Q: What does a collision-limit estimate on CCSD(T)//PBE0-D3(BJ) give for the gas-phase reaction [Sr(OH)2]2 → 2 Sr(OH)2 (remark: not checked against measurements)?
A: The log10 of the upper-bound first-order rate constant (s⁻¹) in the high-pressure limit at 200 °C is -11.9, the log10 of the upper-bound first-order rate constant (s⁻¹) in the high-pressure limit at 300 °C is -6.8 and the log10 of the upper-bound first-order rate constant (s⁻¹) in the high-pressure limit at 400 °C is -3.3.

Q: What does a collision-limit estimate on ωB97M-V//PBE0-D3(BJ) give for the gas-phase reaction SnCl3(NMe2) → SnCl2(NMe2) + Cl (remark: not checked against measurements)?
A: The log10 of the upper-bound first-order rate constant (s⁻¹) in the high-pressure limit at 200 °C is -18.4, the log10 of the upper-bound first-order rate constant (s⁻¹) in the high-pressure limit at 300 °C is -12.1 and the log10 of the upper-bound first-order rate constant (s⁻¹) in the high-pressure limit at 400 °C is -7.7.

Q: What does a collision-limit estimate on CCSD(T)//PBE0-D3(BJ) give for the gas-phase reaction YCl2(NMe2) → YCl2 + NMe2 (remark: not checked against measurements)?
A: The log10 of the upper-bound first-order rate constant (s⁻¹) in the high-pressure limit at 200 °C is -22.0, the log10 of the upper-bound first-order rate constant (s⁻¹) in the high-pressure limit at 300 °C is -14.7 and the log10 of the upper-bound first-order rate constant (s⁻¹) in the high-pressure limit at 400 °C is -9.7.

Task: estimate the a collision-limit estimate on ωB97M-V//PBE0-D3(BJ) result for the gas-phase reaction Ti(CF3)(NMe2)3 → Ti(NMe2)3 + CF3 (remark: not checked against measurements).
Answer: log10 of the upper-bound first-order rate constant (s⁻¹) in the high-pressure limit at 200 °C -13.7, log10 of the upper-bound first-order rate constant (s⁻¹) in the high-pressure limit at 300 °C -7.9 and log10 of the upper-bound first-order rate constant (s⁻¹) in the high-pressure limit at 400 °C -3.9

Task: estimate the a collision-limit estimate on CCSD(T)//PBE0-D3(BJ) result for the gas-phase reaction GaMe2Cl → GaMe2 + Cl (remark: not checked against measurements).
Answer: log10 of the upper-bound first-order rate constant (s⁻¹) in the high-pressure limit at 200 °C -33.6, log10 of the upper-bound first-order rate constant (s⁻¹) in the high-pressure limit at 300 °C -24.8 and log10 of the upper-bound first-order rate constant (s⁻¹) in the high-pressure limit at 400 °C -18.7

Q: What does a collision-limit estimate on ωB97M-V//PBE0-D3(BJ) give for the gas-phase reaction [Li(OtBu)]2 → 2 Li(OtBu) (remark: not checked against measurements)?
A: The log10 of the upper-bound first-order rate constant (s⁻¹) in the high-pressure limit at 200 °C is -8.9, the log10 of the upper-bound first-order rate constant (s⁻¹) in the high-pressure limit at 300 °C is -4.3 and the log10 of the upper-bound first-order rate constant (s⁻¹) in the high-pressure limit at 400 °C is -1.0.

Q: What does a collision-limit estimate on PBE0-D3(BJ) give for the gas-phase reaction AlEt2Cl → AlEt2 + Cl (remark: not checked against measurements)?
A: The log10 of the upper-bound first-order rate constant (s⁻¹) in the high-pressure limit at 200 °C is -38.4, the log10 of the upper-bound first-order rate constant (s⁻¹) in the high-pressure limit at 300 °C is -28.8 and the log10 of the upper-bound first-order rate constant (s⁻¹) in the high-pressure limit at 400 °C is -22.0.

Q: What does a collision-limit estimate on ωB97M-V//PBE0-D3(BJ) give for the gas-phase reaction W(NEtMe)5 → W(NEtMe)4 + NEtMe (remark: not checked against measurements)?
A: The log10 of the upper-bound first-order rate constant (s⁻¹) in the high-pressure limit at 200 °C is 1.0, the log10 of the upper-bound first-order rate constant (s⁻¹) in the high-pressure limit at 300 °C is 4.5 and the log10 of the upper-bound first-order rate constant (s⁻¹) in the high-pressure limit at 400 °C is 6.8.

Q: What does a collision-limit estimate on ωB97M-V//PBE0-D3(BJ) give for the gas-phase reaction GeH3Et → GeH3 + Et (remark: not checked against measurements)?
A: The log10 of the upper-bound first-order rate constant (s⁻¹) in the high-pressure limit at 200 °C is -14.9, the log10 of the upper-bound first-order rate constant (s⁻¹) in the high-pressure limit at 300 °C is -9.0 and the log10 of the upper-bound first-order rate constant (s⁻¹) in the high-pressure limit at 400 °C is -4.9.

Q: What does a collision-limit estimate on PBE0-D3(BJ) give for the gas-phase reaction Co(MeCp)(CO)2 → Co(CO)2 + MeCp (remark: not checked against measurements)?
A: The log10 of the upper-bound first-order rate constant (s⁻¹) in the high-pressure limit at 200 °C is -15.7, the log10 of the upper-bound first-order rate constant (s⁻¹) in the high-pressure limit at 300 °C is -9.5 and the log10 of the upper-bound first-order rate constant (s⁻¹) in the high-pressure limit at 400 °C is -5.2.

Q: What does a collision-limit estimate on ωB97M(2)//PBE0-D3(BJ) give for the gas-phase reaction WCl3(NMe2)3 → WCl2(NMe2)3 + Cl (remark: not checked against measurements; the functionals disagree widely)?
A: The log10 of the upper-bound first-order rate constant (s⁻¹) in the high-pressure limit at 200 °C is -14.8, the log10 of the upper-bound first-order rate constant (s⁻¹) in the high-pressure limit at 300 °C is -9.2 and the log10 of the upper-bound first-order rate constant (s⁻¹) in the high-pressure limit at 400 °C is -5.3.

Task: estimate the a collision-limit estimate on r2SCAN-D4//PBE0-D3(BJ) result for the gas-phase reaction InCl3(OMe2) → InCl3 + Me2O (remark: not checked against measurements).
Answer: log10 of the upper-bound first-order rate constant (s⁻¹) in the high-pressure limit at 200 °C 6.9, log10 of the upper-bound first-order rate constant (s⁻¹) in the high-pressure limit at 300 °C 8.8 and log10 of the upper-bound first-order rate constant (s⁻¹) in the high-pressure limit at 400 °C 10.1

Task: estimate the a collision-limit estimate on CCSD(T)//PBE0-D3(BJ) result for the gas-phase reaction HfH(OMe)3 → HfH(OMe)2 + OMe (remark: not checked against measurements).
Answer: log10 of the upper-bound first-order rate constant (s⁻¹) in the high-pressure limit at 200 °C -39.4, log10 of the upper-bound first-order rate constant (s⁻¹) in the high-pressure limit at 300 °C -29.1 and log10 of the upper-bound first-order rate constant (s⁻¹) in the high-pressure limit at 400 °C -21.9

Task: estimate the a collision-limit estimate on r2SCAN-D4//PBE0-D3(BJ) result for the gas-phase reaction Hf(OMe)4(OMe2) → Hf(OMe)4 + Me2O (remark: not checked against measurements).
Answer: log10 of the upper-bound first-order rate constant (s⁻¹) in the high-pressure limit at 200 °C 12.3

Q: What does a collision-limit estimate on r2SCAN-D4//PBE0-D3(BJ) give for the gas-phase reaction FeI3 → FeI2 + I (remark: not checked against measurements)?
A: The log10 of the upper-bound first-order rate constant (s⁻¹) in the high-pressure limit at 200 °C is -4.8, the log10 of the upper-bound first-order rate constant (s⁻¹) in the high-pressure limit at 300 °C is -1.2 and the log10 of the upper-bound first-order rate constant (s⁻¹) in the high-pressure limit at 400 °C is 1.3.

Task: estimate the a collision-limit estimate on ωB97M-V//PBE0-D3(BJ) result for the gas-phase reaction CoI(CO)4 → Co(CO)4 + I (remark: not checked against measurements; unsure, as CCSD(T) disagrees).
Answer: log10 of the upper-bound first-order rate constant (s⁻¹) in the high-pressure limit at 200 °C 1.9, log10 of the upper-bound first-order rate constant (s⁻¹) in the high-pressure limit at 300 °C 4.5 and log10 of the upper-bound first-order rate constant (s⁻¹) in the high-pressure limit at 400 °C 6.4